| Formula | Space group | Case | Functional | Remark | Formation energy [eV] |
|---|---|---|---|---|---|
| rhombohedral GaN2Sc | R-3m | neutral missing Ga atom, 28-site supercell, all Δμ = 0 relative to the elemental phases | r2SCAN | doubtful | 6.03 |
| In3GaAl2N6 | P3m1 | neutral Ga-on-Al antisite (site 2 of 2), 36-atom cell, from the pure elements | PBEsol | - | 1.59 |
| ZnAlGaSe4 | I-4 | neutral Ga-on-Al antisite, 35-atom cell, from the pure elements | r²SCAN+rVV10 | - | 0.75 |
| trigonal Bi2GeSb2Te7 | P3m1 | neutral antisite Sb on the Bi sublattice (site 1 of 2), 36-site supercell, all Δμ = 0 relative to the elemental phases | PET-MAD-S 1.6 (machine-learned potential) | doubtful: it includes the strain energy of another functional's geometry | 0.27 |
| monoclinic C4GeSi3Sn2 | Cm | neutral antisite Ge on the Sn sublattice (next to 3 C and 1 Ge), 30-site supercell, all Δμ = 0 relative to the elemental phases | PBE | - | -0.53 |
| coesite (SiO2) | C2/c | neutral O vacancy (site 3 of 5), 24-atom cell, O-rich | SevenNet-l3i5 (machine-learned potential) | - | 6.50 |
| marcasite-type FeP2 | Pnnm | neutral missing P atom, P-rich limit, 24-atom supercell | PET-OMat-S (machine-learned potential) | - | 3.30 |
| α-quartz BeF2 | P3121 | neutral missing F atom, Be-rich limit, 27-atom supercell | PET-OMat-S (machine-learned potential) | - | 2.22 |